Calculated properties

## Al(CH3CH(CH2)CH3)2(iPr-amd) adsorbed on Al/Cu-terminated θ-CuAl2(101), iPr-amd: N,N'-diisopropylacetamidinate
rev-vdW-DF2 results
remark: this method missed its lab check on binding energies
harmonic Gibbs free energy of adsorption at 10 Pa and 200 °C: 0.49 eV
harmonic Gibbs free energy of adsorption at 10 Pa and 300 °C: 0.83 eV
harmonic Gibbs free energy of adsorption at 10 Pa and 400 °C: 1.16 eV

## fluorinated α-Al2O3(0001) with 15.3 F/nm², ligand transfer F* + AlH(CH3)2 → H* + AlF(CH3)2, which hands H to a top Al atom (originally bonded to 3 O and 3 F), lateral cell area of 1.37 nm²
rev-vdW-DF2//r2SCAN+rVV10 results
remark: not checked against measurements
adsorption energy of the unreacted molecule (negative = exothermic): -0.32 eV
reaction energy from the separated reactants to the separated products: 0.10 eV
reaction energy from the separated reactants to the adsorbed products, before desorption: -0.21 eV
desorption energy of the volatile product: 0.31 eV

## amorphous Ga-Zn oxide (Ga:Zn = 2:1), Ga atom (neighbours O at 1.84, 1.85 and 1.97 Å; H at 1.56 Å; nearest metal Zn at 3.06 Å; 1.56 Å from the defect) at interstitial H (charge -1; as H on metal; nearest metals Ga at 1.6 Å, Ga at 2.0 Å, Ga at 2.5 Å, Ga at 3.1 Å and Zn at 3.4 Å)
HSE06 on r2SCAN geometries results
remark: such values missed their lab check; a learned potential made the glass; usually not the lowest form at this charge; the sign means little, as η is near 1
⁷¹Ga C_Q: 18.9 MHz
electric-field-gradient (EFG) asymmetry η: 0.93

## hfac* + N2H4* → Hhfac* + NH2NH* on Rh(100), Hhfac: hexafluoroacetylacetone (enol), hfac: hexafluoroacetylacetonate
RPBE//rev-vdW-DF2 results
remark: a lower minimum lies just before the saddle
activation barrier with respect to the separately adsorbed reactants: 0.35 eV

## fluorinated w-ZnO(10-10), 11.9 F nm⁻², Si atom (in H2ISi; bonded to 2 H and I, and to F of the surface) of reacted SiH2I2 (split into FH2ISi (with F from the slab, with no bond to the surface) and I (on Zn)), surface concentration Γ = 0.75 nm⁻²
r2SCAN ΔSCF on r2SCAN+rVV10 geometries results
remark: its lab check passed, but had no case like this; the surface is metastable, as it has a lower form; other products may be lower
Si 2p3/2 BE (vs. E_vac of the adsorbate-free surface, one-point calibration to experiment): 108.39 eV

## gaseous Co(Me-amd)(SiH3), Me-amd: N,N'-dimethylacetamidinate
ωB97X-D3(BJ) results
μ_tot: 5.83 D

## bare Ge(100), with buckled dimers (p(2×2)), reaction Ti(NMe2)3* → Ti(NMe2)2* + NMe2* (further dissociation; following Ti(NMe2)4 → Ti(NMe2)3* + NMe2*; the grafted Ti is bonded to one Ge of the surface), 1.28 nm² cell
transition-state theory on rev-vdW-DF2//r2SCAN+rVV10 results
remark: not checked against measurements; the reference surface isn't in its lowest form
common logarithm of the reaction rate constant over the barrier (s⁻¹) at T = 100 °C: -23.1
common logarithm of the reaction rate constant over the barrier (s⁻¹) at T = 200 °C: -15.5
common logarithm of the reaction rate constant over the barrier (s⁻¹) at T = 300 °C: -10.5
common logarithm of the reaction rate constant over the barrier (s⁻¹) at T = 400 °C: -7.0

## monoclinic ZrO2 (P21/c), Os on Zr's site, charge 0, spin 1, about C1 symmetry, nucleus: Os with 6 O at 1.92 to 2.15 Å, part of the defect and with the most spin
HSE06 results
local spin population from Voronoi analysis: 1.526 electrons
spin-up minus spin-down s occupation in the atom's PAW sphere: 0.080 electrons
spin-up minus spin-down p occupation in the atom's PAW sphere: 0.013 electrons
d-orbital spin population in the atom's PAW sphere: 1.507 electrons
f-projected spin magnetization within the atom's PAW sphere: -0.008 electrons

## short-circuited metal-insulator-metal stack (metal: Mo(110), insulator: wurtzite Al0.67Sc0.33N(0001)), 8 cation planes thick, ordered alloy with zigzag chains of the rarer cation, bcc Mo strained to fit the film, abrupt single-domain model, with Pt in place of the metal of the electrode's first plane at its top interface, polarized toward the top interface
LDA on r2SCAN+rVV10 geometries results
remark: not checked against measurements; an electrode reconstructed
change in the top-interface n-type Schottky barrier height relative to the unmodified interface: 0.18 eV

## clean p(2×2)-reconstructed Si0.5Ge0.5(100) surface with asymmetric dimers, surface Ge atom (bonded to 2 Si and Ge, and to Hf of the adsorbate; 0.2 Å below the adsorbate-free surface's top heavy atom; one of 2 alike) beside intact adsorbed HfCl4, surface concentration Γ = 0.82 nm⁻²
r2SCAN+rVV10 results
remark: one random arrangement of the alloy
shortest Ge-Si bond distance: 2.44 Å
largest bond length d(Ge–Si): 2.46 Å
length of the Ge–Ge bond: 2.51 Å
bond length between surface Ge and adsorbate Hf: 2.98 Å

## surface reaction CH2CHC_ads → CHCHC_ads + H_ads on single-crystal Ir(100)
rev-vdW-DF2 results
remark: this method missed its lab check
intrinsic activation energy of the surface step, from the adsorbed reactant: 0.53 eV

## hydroxylated bixbyite Y2O3(111) substrate with 3.1 × 10¹⁴ bridging OH groups/cm², surface Y atom (bonded to 5 O, and to O of the adsorbate; 1.3 Å below the adsorbate-free surface's top heavy atom) beside the adsorbed product of the step OH* + CF3COOH → O2CCF3* + H2O, surface concentration Γ = 0.52 nm⁻²
PBEsol ΔSCF on r2SCAN+rVV10 geometries results
remark: its lab check passed, but had no case like this; its calibration, in a metal, may not carry over; the product may have lower forms; less sure for a transition metal in a compound
Y 3d5/2 BE (vs. E_vac of the adsorbate-free surface, one-point calibration to experiment): 160.04 eV

## Ta2N (P-31m), sulfur interstitial, lowest-energy site, S kicks out N and occupies its site, S coordinated by 6 Ta and 1 N, host N displaced off-lattice
r2SCAN results
QTAIM atomic charge q(S): -1.55 e
QTAIM atomic basin volume of S: 14.8 Å3

## SiO$_2$/4H-SiC(11-20) interface with one nearby Si atom replaced by C, 0.6 Å into the amorphous SiO2 from interface 2, at a site bonded to 1 C + 3 O
HISS results
remark: one site in one model; the same calculation in HSE06 missed its lab check
ε(+2/0) − E_VBM, 4H-SiC: 0.69 eV

## t-phase HfO2 (P42/nmc) with 6.25% Sc (cation-site basis) and 1.56% compensating O vacancies (O-site basis), Hf30Sc2O63 SQS supercell, one configuration, matched to the polar phase's (111) plane at -1% biaxial strain, own lowest-energy orientation
r2SCAN results
remark: the same calculation in r2SCAN+rVV10 missed its lab check; the tetragonal cell is distorted, and is tetragonal only on average
energy relative to the polar orthorhombic Pca2_1 film: 42.2 meV per formula unit

## amorphous mixed oxide of indium, gallium and zinc in the atomic proportions 3:2:1, Ga atom (bonded to 4 O; 2.88 Å from the defect) at interstitial H (charge -1; as a hydroxyl; nearest metals Ga at 2.3 Å, In at 2.3 Å, In at 2.6 Å, In at 2.9 Å and Ga at 2.9 Å)
HSE06 on r2SCAN geometries results
remark: such values missed their lab check; a learned potential made the glass; it may ionize in a larger cell; metals trap two of the electrons, and in HSE06 such forms are almost never as stable as charge +1
⁷¹Ga C_Q: 16.1 MHz

## hydroxylated rutile SnO2(110) with 4.7 terminal OH and 4.7 bridging OH per nm², reaction O-H* + TiCl4 → O-TiCl3* + HCl (first ligand exchange), 1.29 nm² slab cell
rev-vdW-DF2//r2SCAN+rVV10 results
remark: r2SCAN+rVV10 missed its lab check on barriers; sensitive to the slab's thickness; the saddle may be that of another motion
Ea (relative to an intermediate): 0.75 eV
TS energy vs. separated reactants: -0.16 eV
reverse activation energy from an intermediate: 0.50 eV

## NH* on Al-terminated NiAl(100)
rev-vdW-DF2 results
sum of net atomic Bader charges over the adsorbate: -1.62 e
ΔΦ (after minus before adsorption) at one adsorbate per 1.0 nm²: -0.32 eV
highest unscaled harmonic adsorbate frequency ω_max: 3335 cm^-1

## hexagonal La2O3, titanium-on-lanthanum substitution, total magnetic moment 0 μB for q = -1 and 1 μB for q = -2
r2SCAN results
remark: the spin is unsure; a lower electronic state was found; the host also self-traps holes; such values missed their lab check
luminescence band width at 0 K for capture of a hole by the defect with charge -2: 0.43 eV

## antiparallel bilayer of CdI2-type ZnBr2 on GaSe with its upper layer shifted 5/6 of the cell's long diagonal from AbbA AcB stacking, stacking written bottom first, anion sites capitalized, strained to a common cell, AbbA BaC stacking sits at 1/3
r2SCAN+rVV10 results
remark: not checked against measurements
energy with respect to the AbbA BaC stacking configuration: 36.69 meV per unit cell
interlayer separation measured between the facing planes of atoms: 3.648 Å
Δφ (electrostatic potential in vacuum, above minus below): 47.9 mV

## C diffusion along the Σ17 (410)[001] symmetric tilt grain boundary in fcc Ag
r2SCAN results
remark: this method missed its lab check
segregation energy relative to the most stable site in bulk Ag (negative = favourable): -0.63 eV

## CF2C(O)CHC(CF3)O adsorbed on Al/Cu-terminated η2-CuAl(001) (axes b < c < a)
rev-vdW-DF2 results
remark: some starts fell apart, so it may be short-lived
nearest-neighbour O_ads–Al_surf distance: 1.81 Å
nearest-neighbour C_ads–Al_surf distance: 2.13 Å
d_max(O-C) within the adsorbate: 1.30 Å
length of the longest C-C bond within the adsorbed species: 1.53 Å
d_max(C-F) within the adsorbate: 1.40 Å

## BiSbTe3 (P2/m), silver interstitial, atomically ordered alloy
HSE06 results
remark: a lower state may be missing; this method missed its lab check
maximum stable charge state, q_max: 1 e
minimum stable charge q_min: 0.00 e

## the reactant complex of the gas-phase reaction Ru(dmpd)2 + Si(OH)(NH2)3 → Ru(OSi(NH2)3)(dmpd) + Hdmpd, singlet; second reactant: a molecular model of a silanol on nitride; surface modeled: silicon nitride; Hdmpd: 2,4-dimethyl-1,3-pentadiene, dmpd: 2,4-dimethylpentadienyl
PBE0-D3(BJ)//ωB97X-D3(BJ) results
remark: not checked against measurements
298 K enthalpy referenced to the isolated reactants: -21.9 kJ mol⁻¹

## ZrC (Fm-3m), Sn migration by the vacancy mechanism, on Zr's site, paired with a vacancy of Zr
RPBE on r2SCAN geometries results
remark: not checked against measurements; a lower path may be missing; activation energies built on it missed their lab check
migration barrier in all three dimensions: 5.52 eV
highest saddle-point energy for solute jumps, relative to the most stable solute–vacancy pair: 3.88 eV

## beta-Ga2O3 (C2/m), titanium-on-gallium substitution, charge 0, spin 1/2, on the Ga site with 6 O at a mean 2.00 Å, about Cs symmetry, nucleus: O with 3 Ga at 1.86 to 2.05 Å and 1 Ti at 2.14 Å, 2.14 Å from the atom with the most spin, mean of 2 alike
HSE06 results
¹⁷O Fermi contact term: 1.82 MHz
A_dip(¹⁷O) (A∥ = A_iso + 2A_dip): -1.17 MHz
¹⁷O quadrupolar coupling constant CQ: -2.89 MHz
EFG asymmetry (Vxx − Vyy)/Vzz: 0.82
local spin population from Voronoi analysis: 0.016 electrons
spin-up minus spin-down p occupation in the atom's PAW sphere: -0.001 electrons

## reaction MoH2(Cp)* → MoH(Cp)* + H* on Si-terminated Mo5Si3(110)
optB88-vdW//rev-vdW-DF2 results
remark: the same calculation in rev-vdW-DF2 missed its lab check
intrinsic activation energy of the surface step, from the adsorbed reactant: 0.04 eV

## cation-codoped polar orthorhombic HfO2 containing Sr (6.25% of cation sites) and Mo (6.25% of cation sites), cell and ions relaxed to zero stress, single Hf28Sr2Mo2O64 SQS cell, single-domain state, 1 along the long axis, 3 along P measured from the fluorite phase
PBEsol results
remark: not checked against measurements; uncertain, as one strain is very soft
piezoelectric coefficient d33: -2.6 pm/V
piezoelectric coefficient d31: -6.0 pm/V
piezoelectric coefficient d32: -1.8 pm/V
piezoelectric coefficient d15: -3.7 pm/V
piezoelectric coefficient d24: 9.3 pm/V

## diffusion of the pair of substitutional Mg and a vacancy on Al sites in bulk L12 Al3Sc
r2SCAN results
remark: not checked against measurements
Em: 1.09 eV

## AlEt3 adsorbed on θ-TaN(0001), with a full layer of NH in the places of the next N, associative (non-dissociative) adsorption at 1.12 nm⁻²
r2SCAN+rVV10 results
remark: not checked against measurements; an idealized termination; counts from the monomer, though the vapour can be largely dimers
adsorption energy, defined as E(adsorbate/surface) − E(surface) − E(free adsorbate): -1.06 eV

## atomic H adsorbed on Al-terminated Al3Ta(110) precovered with 5.7 I per nm², 1.4 nm² cell
optB88-vdW//rev-vdW-DF2 results
remark: the same calculation in rev-vdW-DF2 missed its lab check on clean surfaces
E_form (ref. H2(g)): -0.41 eV
change in E_ads with respect to the pristine surface (positive = less strongly bound): -0.46 eV

## HO2⁻ cleavage of the Si–N bond in Si(OH)F2–NHSiH3 (Si3N4 cluster model) in aqueous solution, without O–O bond scission, extra explicit waters: 3, etchant: 1 M, mechanism: associative
ωB97M-V/C-PCM//B3LYP-D4 results
remark: this method missed its lab check; in ωB97M-V/SMD it lies below a neighboring minimum, so is no barrier from that side
ΔG of TS2 vs. separated reactants (H transfer, 25 °C): -4.2 kJ mol⁻¹
G(TS4) − G(separated reactants) for Si-N cleavage at 25 °C: 0.8 kJ mol⁻¹